Ba4AsS3 in Pm-3m by PET-MAD-S 1.6 (machine-learned potential) -> compression modulus 40 GPa
rhombohedral Cu3TaS3Te in R3m, no. 160 by SCAN+rVV10 -> electron effective mass m* 1.13 mₑ
tetragonal Ag2Cu2O3 in I41/amd, no. 141, at 9 GPa by WC -> electron spin polarization in an energy window around E_F 3.16 %
trigonal KIrS2 in P-3m1, no. 164 by DFT (PBEsol) -> electron effective mass m* 0.43 mₑ
trigonal NaLiSc2S4 in P3m1, no. 156, at 8 GPa by r2SCAN meta-GGA -> computed energy gap 1.6 eV
tetragonal LiZn2ScO4 in I-42m, no. 121 by r2SCAN meta-GGA -> direction-averaged hole mass m_h (harmonic mean) 2.722 mₑ
tetragonal NiTe in I4/m, no. 87 by DFT (PBEsol) -> elastic stiffness coefficient c33 180.4 GPa, elastic stiffness coefficient c44 40.30 GPa, polycrystalline Poisson's ratio ν (Hill average) 0.369, longitudinal sound speed in the polycrystalline material 3.907 km s⁻¹, transverse elastic wave velocity in the polycrystal 1.781 km s⁻¹, Debye temperature from elastic constants 222.6 K
cubic BaSrScFeO6 in F-43m, no. 216 by DFT (PBEsol) -> crystal density 5.756 g/cm3, avg. NN distance r_NN 2.065 angstrom, lattice constant a 7.866 angstrom, average of the 6 shortest interatomic distances from the Sc site 2.074 angstrom